Calculated properties

Compound & Case & Functional & Remark & Result \\
\hline
(0001) face of beta-Si$_{3}$N$_{4}$ carrying 6.0 NH$_{2}$ sites and 6.0 NH sites per nm² & band of the Si-N stretch of NH2 bonded to Si (mixed with the motion of the slab's own bonds; 2 modes per cell) at the reacting site after the step N-H* + Ru(EtCp)(dmpd) → N-Ru(EtCp)* + Hdmpd (dmpd = 2,4-dimethylpentadienyl), simulation cell of 1.5 nm² & r2SCAN+rVV10 & not checked against measurements; the product may have lower forms & IR intensity per cell from the dynamic dipole normal to the surface 15 km/mol \\
quartz-type germanium oxide & Y incorporated on the Ge sublattice, charge +1, spin 1, about C1 symmetry, nucleus: O with 1 Ge at 1.78 Å, with the most spin & r2SCAN on HSE06 geometries & a lower, rearranged state exists; the ground state is unsure & ¹⁷O quadrupole coupling constant -13.7 MHz; spin-up minus spin-down electron count in the atom's Voronoi cell 0.960 electrons \\
amorphous InZnO_x (In/Zn = 2/1) & In atom (bonded to 5 O; 3.58 Å from the defect) at an O vacancy holding one H (charge +1; as H on metal; the missing O was bonded to 3 In; nearest metals In at 2.0 Å, In at 2.3 Å, In at 3.4 Å, In at 3.6 Å and In at 3.8 Å) & r²SCAN & not checked against measurements; a learned potential made the glass; without the cell's charged background, about 0.2 eV higher per unit of positive charge; with the core hole its sign may differ & initial-state In 1s core-level binding energy shift relative to the In average in the defect-free film -0.31 eV; In 1s BE shift (initial state only, same atom, defective minus pristine) -0.05 eV \\
gas-phase dissociative ionization e⁻ + BMe2(OCH2CF3) → BMe(OCH2CF3)⁺ + CH3 + 2 e⁻ & - & CCSD(T)//ωB97X-D3(BJ) & not checked against measurements & thermochemical reaction threshold ΔE(0 K) 10.56 eV \\